Q: What does DFT (PBEsol) give for LiMn<sub>4</sub>O<sub>8</sub> (space group R-3m) (+2% [0001] uniaxial strain)?
A: The lattice constant a is 5.633 Å, the lattice parameter c is 15.33 Å, the density ρ is 4.194 g/cm^3, the nearest-neighbor distance averaged over all atoms is 1.925 Å, the shortest bond length from O to its first coordination sphere is 1.892 Å and the maximum first-shell bond length around oxygen is 1.926 Å.

Q: What does PET-MAD-S 1.6 (machine-learned potential) give for MoCu<sub>5</sub> (space group R-3c) (+1.5% biaxial strain parallel to (0001))?
A: The average volume per atom is 13 Å³ per atom.

Q: What does GW (G0W0@PBEsol) give for wurtzite lithium bromide (space group P6<sub>3</sub>mc)?
A: The calculated band gap is 7.5 eV.
Experiment gives LiBr (NaCl structure, Fm-3m) a band gap of 7.6 eV.

Task: estimate the MS2 result for SbTe (space group P6<sub>3</sub>/mmc) (remark: doubtful).
Answer: near-Fermi-level density of states (DOS, window half-width ≈ 0.2 eV) 0.705 states/eV per atom